DFT results

According to SCAN, Pb3SnS3Te (Amm2) (remark: doubtful: the gap is so narrow that the bands may be crossed or inverted) has a calculated bandgap of 0.14 eV. According to rev-vdW-DF2, trigonal PoPBr (P3m1) has a formation energy per atom of -0.18 eV per atom. According to HLE17, MgCoIrSn (F-43m) (+3% biaxial strain in the (110) plane, other dimensions held) has a calculated bandgap of 0.00 eV. At the rev-vdW-DF2 level, tetragonal Ni5GeS2 (I4/mmm) shows a formation energy per atom of -0.41 eV per atom. According to HSE06+D3(BJ), CP2OSe2 (P212121) has a calculated bandgap of 1.42 eV. According to HSE06 hybrid DFT, rhombohedral NaLiCa2I6 (R3) has a calculated density of 3.814 g/cm3, an average nearest-neighbour interatomic distance of 3.077 Å, an a of 7.822 Å, a c-axis length of 21.48 Å and an I-site bond length averaged over the 4 nearest neighbours of 3.143 Å. At the HSE06+D3(BJ) level, trigonal SnMo2S5Te (P3m1) (remark: doubtful: it includes the strain energy of another functional's geometry) shows a formation energy per atom of -0.56 eV per atom. At the PET-OMAD-S (machine-learned potential) level, triclinic La4Y2Ge3Se3 (P-1) (remark: without LO-TO splitting) shows an ω_max(Γ) of 164 cm-1.